Simulation summary

Q: What does rev-vdW-DF2 give for the decomposition Al(C₂H₅)₂Cl* → Al(C₂H₅)Cl* + C₂H₅* on θ-CuAl₂(101) with Al/Cu termination (remark: the saddle is mainly another motion than the bond's breaking)?
A: The Al–C distance in the transition state, breaking bond is 2.07 Å, the TS imaginary mode frequency with a frozen slab (absolute value) is 50 cm⁻¹, the q_ads(TS), net Bader charge is -0.21 e and the zero-point energy contribution to the forward activation barrier is -0.01 eV.